Simulation summary

According to PET-OMat-S (machine-learned potential), half-Heusler ScPdSb (F-43m) (+1.5% biaxial strain in the (001) plane) has an energy relative to the unstrained structure of 4.354 meV per atom and an average in-plane stress (tensile positive) of 2.072 GPa.

At the GFN1-xTB (tight binding) level, α-Sn (-0.5% biaxial strain in the (110) plane) shows an energy relative to the unstrained structure of 0.529 meV per atom and an average in-plane stress (tensile positive) of -0.472 GPa.

At the PET-OMat-S (machine-learned potential) level, wolframite-type MoNiO4 (P2/c, monoclinic) (-1.2% uniaxial strain along [100]) (remark: not the ground state) shows an energy relative to the unstrained structure of 0.732 meV per atom and a uniaxial stress (tension positive) of -1.799 GPa.

At the EAM (force field) level, PtTa7 (I4/mmm, tetragonal) (-1.5% uniaxial strain along [100], other dimensions held) shows an energy relative to the unstrained structure of 3.652 meV per atom and a uniaxial stress (tension positive) of -4.412 GPa.

According to TPSS, BiMgRb (P4/nmm, tetragonal) (-2.25% biaxial strain in the (110) plane) has an energy relative to the unstrained structure of 4.876 meV per atom and an average in-plane stress (tensile positive) of -0.991 GPa.

According to CHGNet 0.3.0+D3(BJ) (machine-learned potential), Nb2O2IBr3 (P1, triclinic) (+3% uniaxial strain along [010], other dimensions held) has an energy relative to the unstrained structure of 0.101 meV per atom and a uniaxial stress (tension positive) of 1.110 GPa.

At the DFT (r2SCAN) level, Zn3BeS2Se2 (Cmm2, orthorhombic) (-0.5% biaxial strain in the (001) plane) shows an energy relative to the unstrained structure of 0.319 meV per atom and an average in-plane stress (tensile positive) of -0.524 GPa.

At the DFT (r2SCAN) level, Be4CsP3 (P4/mmm, tetragonal) (-1% uniaxial strain along [100]) shows an energy relative to the unstrained structure of 0.825 meV per atom and a uniaxial stress (tension positive) of -1.558 GPa.

According to TPSS, Al2NP (Pmn21, orthorhombic) (+3% biaxial strain in the (001) plane, other dimensions held) has an energy relative to the unstrained structure of 24.95 meV per atom and an average in-plane stress (tensile positive) of 8.510 GPa.

According to HSE12, CdSnAsSb (R3m) (+4.5% uniaxial strain along [0001]) has an energy relative to the unstrained structure of 12.10 meV per atom and a uniaxial stress (tension positive) of 2.506 GPa.

At the TM level, GeC (P-6m2, hexagonal) (-1% biaxial strain in the (0001) plane) shows an energy relative to the unstrained structure of 4.143 meV per atom and an average in-plane stress (tensile positive) of -5.069 GPa.

According to DFT-PBEsol, GeSi10C (P3m1, trigonal) (-2% biaxial strain in the (0001) plane) has an energy relative to the unstrained structure of 9.679 meV per atom and an average in-plane stress (tensile positive) of -4.341 GPa.

According to SevenNet-l3i5 (machine-learned potential), CuSr (R-3m, rhombohedral) (-1% uniaxial strain along [0001]) has an energy relative to the unstrained structure of 0.262 meV per atom and a uniaxial stress (tension positive) of -0.266 GPa.

At the r2SCAN+D3(BJ) level, 2H-WS2 (+2.4% shear strain between [0001] and [11-20]) shows an energy relative to the unstrained structure of 0.556 meV per atom and a tangential stress of 0.400 GPa.

At the rVV10 level, ZrTe2S6 (C2/m, monoclinic) (-1% biaxial strain in the (001) plane) shows an energy relative to the unstrained structure of 1.127 meV per atom and an average in-plane stress (tensile positive) of -0.737 GPa.

According to DFT-PBEsol, ZnGeO3 (Amm2, orthorhombic) (+2.4% uniaxial strain along [010], other dimensions held) has an energy relative to the unstrained structure of 6.104 meV per atom and a uniaxial stress (tension positive) of 5.655 GPa.

At the DFT (r2SCAN) level, Ta2YLaO8 (P2, monoclinic) (+2.4% biaxial strain in the (001) plane, other dimensions held) shows an energy relative to the unstrained structure of 13.76 meV per atom and an average in-plane stress (tensile positive) of 6.573 GPa.

At the DFT (r2SCAN) level, ZrSiC2 (P3m1, trigonal) (+2.4% biaxial strain in the (0001) plane) shows an energy relative to the unstrained structure of 10.86 meV per atom and an average in-plane stress (tensile positive) of 5.316 GPa.

According to MACE-MPA-0 (machine-learned potential), MoLa6O12 (R-3, rhombohedral) (+1.5% biaxial strain in the (10-10) plane, other dimensions held) has an energy relative to the unstrained structure of 5.733 meV per atom and an average in-plane stress (tensile positive) of 3.614 GPa.

According to PET-MAD-S 1.6 (machine-learned potential), delafossite CuInO2 (R-3m) (+1.2% shear strain between [11-20] and [1-100]) has an energy relative to the unstrained structure of 0.280 meV per atom and a tangential stress of 0.574 GPa.

At the DFT-PBEsol level, AgMgRbTe2 (I-4m2, tetragonal) (+1% uniaxial strain along [001]) shows an energy relative to the unstrained structure of 0.289 meV per atom and a uniaxial stress (tension positive) of 0.299 GPa.

According to PET-MAD-S 1.6 (machine-learned potential), B2 AlPd (-1.2% biaxial strain in the (001) plane) has an energy relative to the unstrained structure of 1.557 meV per atom and an average in-plane stress (tensile positive) of -1.423 GPa.

According to DFT (r2SCAN), Mg4K2Cs2SbAs3 (I4mm, tetragonal) (-1.5% biaxial strain in the (001) plane) has an energy relative to the unstrained structure of 2.402 meV per atom and an average in-plane stress (tensile positive) of -0.843 GPa.

At the WC level, AlN (+2.25% shear strain between [0001] and [1-100]) shows an energy relative to the unstrained structure of 1.847 meV per atom and a tangential stress of 2.498 GPa.